According to rev-vdW-DF2, P2 on tetragonal MoSi2(112) with Si termination (remark: this method missed its lab check; the surface itself rearranges) has an E_form using PH3 gas and H2 gas as references of -2.03 eV.

At the r2SCAN+rVV10 level, a Si atom (bonded to 3 C and Cl) of intact adsorbed SiMe3Cl on bare monoclinic HfO2(-111) (coverage 0.76 per nm²) (remark: at best metastable, as a reacted form is lower) shows a smallest bonded Si–C distance of 1.85 Å, a longest Si–C bond of 1.86 Å, a r(Si-Cl) of 2.13 Å and a z coordinate relative to the highest non-hydrogen atom of the slab without adsorbate of 2.8 Å.

At the LAK + Boltzmann transport with a constant mean free path level, Ga2Hf [I4_1/amd, tetragonal] (r2SCAN-relaxed structure) (remark: not checked against measurements) shows a three-axis-averaged transverse orbital Δρ/ρ(0) at Bℓ = 100 T nm (ℓ the mean free path) of 3.1 %, a three-axis-averaged transverse orbital Δρ/ρ(0) at Bℓ = 1000 T nm (ℓ the mean free path) of 57 %, a longitudinal Lorentz-force magnetoresistance Δρ/ρ0 (three-axis mean, B × mean free path = 100 T nm) of 1.5 % and a longitudinal Lorentz-force magnetoresistance Δρ/ρ0 (three-axis mean, B × mean free path = 1000 T nm) of 25 %.

At the r2SCAN on r2SCAN+rVV10 geometries level, a C atom (bonded to 2 H, C and Ga; one of 3 alike) of gaseous triethylgallium (GaEt3) (isolated molecule) shows a ground-state q_Bader(C) of -0.34 e and a C Bader charge (core-hole state, incl. hole charge) of -1.17 e.

At the HSE06-D3(BJ)//r2SCAN+rVV10 level, the reaction O-H* + Ru(tmm)(CO)3 → O-Ru(CO)3(tmm·H)* (Ru(tmm)(CO)3 = tricarbonyl(trimethylenemethane)ruthenium) at a full inhibitor layer of (dimethylamino)trimethylsilane (bound by SiMe3(NMe2) + H* → SiC3H9* + C2H7N; 3.4 per nm²), less one molecule per cell, on a-InGaZnO4 (6.9 OH/nm²) (surface cell area 1.16 nm²) (remark: not checked against measurements; one patch of a glass that a learned potential made; the slab has a lower form) shows a reaction energy with the products still adsorbed, referenced to the separated reactants of 1.38 eV.

At the LAK on r2SCAN geometries level, an O atom (bonded to 2 In and 1 Ga at 1.87 to 2.20 Å) in amorphous multicomponent oxide with In, Ga and Zn cations in a mole ratio of 2:3:1 (undefected host, quenched structure no. 1) (remark: such values missed their lab check; a learned potential made the glass) shows an electric quadrupole coupling constant C_Q of the O-17 nucleus of 4.96 MHz.

At the transition-state theory on CCSD(T)//PBE0-D3(BJ) level, the gas-phase reaction GeMe3(NiPr2) → GeMe3(NHiPr) + propene (remark: not checked against measurements) shows a log10 of the high-pressure-limit rate constant in s⁻¹ at 200 °C of -16.2, a log10 of the high-pressure-limit rate constant in s⁻¹ at 300 °C of -11.1 and a log10 of the high-pressure-limit rate constant in s⁻¹ at 400 °C of -7.4.

At the r2SCAN+rVV10 level, BMe3 adsorbed on Si(100)-(2×1), with one OH and one H on each dimer, and every OH on the same side of the row (coverage 0.85 per nm², intact) shows a surface deformation energy of 0.12 eV, a deformation energy of the adsorbate of 0.53 eV, an interaction energy between the distorted adsorbate and distorted surface of -1.16 eV and a non-local van der Waals contribution to the adsorption energy of -0.31 eV.

According to LDA on r2SCAN+rVV10 geometries, a shorted capacitor of polar (Pca21) Hf0.5Zr0.5O2 (001) on Ti-ended TiN(111) and under W(110) (8 cation planes thick, ordered alloy, rock-salt TiN and bcc W strained to fit the film, abrupt single-domain model, polarization counted from cubic fluorite, at the bottom electrode) (remark: the same calculation in r2SCAN+rVV10 missed its lab check; includes any change in the interface's bonding) has a Φn(P away from electrode) − Φn(P toward electrode) of 0.52 eV.

According to r2SCAN, 1/2[1-10](110) slip in hafnium(III) nitride [Fm-3m, cubic] (εzz = +3% (z ∥ plane normal), enthalpy at the corresponding fixed σzz) has a slip vector magnitude of 3.200 Å.

At the r2SCAN level, Ge [Fd-3m] (in tension along [110], other stresses relaxed) shows a relative change in volume ΔV/V0 under 30% tensile strain of 5.5 %.

According to HSE06-D3(BJ)//r2SCAN+rVV10, the etch step (*O)3SiF + HCl(g) → (*O)2SiClF + *OH (HCl breaking the Si-O back bond) on α-cristobalite SiO2(101) with 4.9 single silanols per nm² (1.63 nm² cell) (remark: r2SCAN+rVV10 missed its lab check on barriers) has an activation energy from the adsorbed state of 1.58 eV, a saddle-point energy relative to the separated reactants of 1.09 eV and an energy barrier for the back reaction of 0.28 eV.